At the DFT-r2SCAN level, the Be/BeTe(001) metal-semiconductor junction shows an interface energy of 1.71 J/m².
According to r2SCAN+rVV10 with HSE06 band edges, Bi2GeTe4(0001) covered by Nd(0001) (remark: this method failed a lab check: a barrier's change between two metals on one substrate; 4f levels left out) has a hole barrier of 0.518 eV.
According to r2SCAN+rVV10 with HSE06 band edges, a film of LuPO4(110) on Cu2MgSiS4(110) has a valence offset (film less substrate) of -3.61 eV and a conduction offset (film less substrate) of 1.57 eV.
According to r2SCAN+rVV10 with HSE06 band edges, a film of GaSe(0001) [P63/mmc] on K2O(111) has a valence offset (film less substrate) of -0.794 eV and a conduction offset (film less substrate) of -2.22 eV.
According to r2SCAN+rVV10 with HSE06's edges, NbGe2 (space group I4/mmm) has a Schottky barrier for electrons against GaN(10−10) by r2SCAN+rVV10 with HSE06's edges of 1.09 eV and a Schottky barrier for holes against GaN(10−10) by r2SCAN+rVV10 with HSE06's edges of 2.16 eV.
At the r2SCAN+rVV10 level, BeO2H2(001) on top of PbTe(110), fit 3 shows a work of separation of 0.404 J/m², a shortest distance across of 2.56 Å and an interface dipole of -0.544 eV.
According to r2SCAN+rVV10, WC(11-20) on top of CaF2(111) has a shortest distance across of 2.18 Å and an interface dipole of 1.72 eV.
At the r2SCAN with HSE06 band edges level, the interface between GaSr and a-SiO2 (remark: a learned potential made the glass; doubtful) shows a hole barrier of 6.37 eV.
According to DFT-PBEsol, La6CoPb2 (space group No. 225) (partner: Mg(0001), face: (1 1 1)) has a work of adhesion to Mg(0001) by PBEsol of 1.22 J/m², a wetting ratio with Mg(0001) by PBEsol of 0.969 and an energy of the interface with Mg(0001) by PBEsol of 0.13 J/m².
At the r2SCAN+rVV10 with HSE06 band edges level, Pnma Na2S5(110) on Pm-3m SrZrO3(110) shows a valence offset (film less substrate) of 0.962 eV and a conduction offset (film less substrate) of -1.11 eV.
According to r2SCAN+rVV10 with HSE06 band edges, a film of cubic CdS(100) on Pb2ZrTiO6(110) [perovskite (100)] has a valence offset (film less substrate) of -0.248 eV.
At the DFT-r2SCAN level, HfNbAg (space group No. 129) shows a net magnetic moment of 0.00 μB/atom.
According to r2SCAN+rVV10 with HSE06 band edges, a film of Sr3Ti2O7(001) on SrTiO3(100) has a valence offset (film less substrate) of -0.196 eV and a conduction offset (film less substrate) of -0.0789 eV.
At the r2SCAN+rVV10 with HSE06 band edges level, tetragonal zirconia-type ZrO2(001) covered by Ni(111) shows an electron barrier of 1.40 eV. As measured, Ni on ZrO2 has a Schottky barrier for electrons of 3.2 eV (ALD film on (100) Si, internal photoemission).
At the r2SCAN+rVV10 level, Sb(0001) on top of MoN(11-20) shows a work of separation of 1.44 J/m², a shortest distance across of 2.76 Å and a contact potential of 0.0711 eV.
According to r2SCAN+rVV10 with HSE06 band edges, a film of Sr2Nb2O7(010) on CuInSe2(110) has a valence offset (film less substrate) of -3.47 eV and a conduction offset (film less substrate) of -0.160 eV.